{"formula": "triclinic C₅H₇ON₃S·3H₂O", "sg": "No. 2", "case": "P replacing S (P_S)", "xc": "the study of a defect (r²SCAN+rVV10, along one configuration coordinate)", "defect Huang-Rhys factor S": 3.0, "acceptor-related photoluminescence bandwidth (room temperature) [eV]": 0.598}
{"formula": "Sc3C", "sg": "P-3m1", "xc": "r²SCAN+rVV10", "density ρ [g/cc]": 3.12, "E_compound − E_competing phases [meV per atom]": 29, "cohesive energy (E_coh) [eV/atom]": 5.50, "DOS at E_F [per eV per atom]": 0.58}
{"formula": "monoclinic CIn₆Sc₃Te₁₈Zr₆", "sg": "No. 8", "case": "NM calculation", "xc": "r²SCAN+rVV10", "volume per atom [Å3/atom]": 30}
{"formula": "hexagonal Mo₂SeTe₃", "sg": "No. 194", "xc": "r²SCAN+rVV10", "volume per atom [Å3/atom]": 25}
{"formula": "monoclinic Ag₄Hg₃Se₉Sn₂", "sg": "No. 8", "case": "carriers: holes", "xc": "HSE06 with spin-orbit coupling where it matters, at 300 K", "hole density-of-states effective mass (HSE06) [m₀]": 0.80}
{"formula": "monoclinic Cu₄In₃Na₂", "sg": "No. 12", "case": "(10-1) surface plane", "xc": "r²SCAN", "remark": "perhaps lowered by a distortion", "surface energy γ [J m-2]": 0.2}
{"formula": "Ag2CdGeS4", "sg": "Pmn21", "case": "(010) surface", "xc": "HSE06, as a correction to r²SCAN+rVV10", "IP (HSE06, most stable facet) [eV]": 6.09, "electron affinity (EA) from the HSE06 hybrid functional [eV]": 4.22}
{"formula": "monoclinic ClO₃SmTi", "sg": "No. 12", "xc": "r²SCAN", "bulk modulus K [GPa]": 96}
{"formula": "tetragonal Hg₂SSe", "sg": "No. 115", "xc": "r²SCAN", "net magnetization [Bohr magnetons per atom]": 0.0}
{"formula": "Ge4Se3S", "sg": "P-1", "xc": "r²SCAN+D4", "density ρ [g/cc]": 4.98, "E_compound − E_competing phases [meV per atom]": 21}
{"formula": "orthorhombic Al₉La₃Li₂", "sg": "No. 71", "xc": "r²SCAN, from the Fermi surface", "mean plasma energy ħω_p [eV]": 2.94}
{"formula": "hexagonal La₅P₁₂Ru₁₉", "sg": "No. 189", "xc": "r²SCAN", "density ρ [g/cc]": 8.92, "E_compound − E_competing phases [meV per atom]": 4, "cohesive energy (E_coh) [eV/atom]": 5.89, "DOS at E_F [per eV per atom]": 0.48}